Computed values

Compound; Space group; Case; Theory; Result
CaCuSn; #129; Mn substitutional on Cu (Mn_{Cu}), 1 out of 8; r²SCAN+rVV10; "density of states within about 0.4 eV of the Fermi energy 0.440 states/eV per atom; degree of spin polarisation around EF 6.13 %; total magnetic moment per cell 3.735 μB; largest atomic spin magnetic moment 4.053 μB"
AlV₁₅; #221; neutral vanadium vacancy (Vac_{V}) (site 1 of 4), 32 atoms/cell; rMS-RPBEl; density of states within about 0.4 eV of the Fermi energy 1.405 states/eV per atom